Computed values

crystal  system  functional  remark  ¹⁷O NMR quadrupolar coupling parameter C_Q [MHz]
a-InGaZnO4 model prepared by cooling at 3 K/ps  O atom (bonded to 2 Ga and 1 Zn; 3.13 Å from the defect) at an O vacancy (charge +2; the missing O was bonded to 1 In, 1 Ga and 2 Zn; nearest metals Zn at 2.1 Å, In at 2.2 Å, Zn at 2.3 Å, Ga at 2.6 Å and Ga at 3.6 Å)  HSE06 on r2SCAN geometries  such values missed their lab check; a learned potential made the glass; includes a lasting rearrangement of the glass  6.48